- pristine Cu(111), H2O adsorbed on a full inhibitor layer of ethanethiol (bound by EtSH → C2H5S* + ½ H2; 6.1 per nm²), in-plane cell area 1.48 nm²: r2SCAN+rVV10 minimum H(molecule)–C(surface) distance 2.59 Å, q_Bader of the adsorbed molecule -0.01 e
- Cu₂O(100) surface bearing 5.6 bridging OH groups per nm², representing the native oxide of copper, H2O adsorbed on a full inhibitor layer of butylphosphonic acid (bound by BuPO3H2 + OH* → PC4H10O3* + H2O; 5.6 per nm²), in-plane cell area 1.43 nm²: r2SCAN+rVV10 minimum H(molecule)–C(surface) distance 2.51 Å, q_Bader of the adsorbed molecule -0.01 e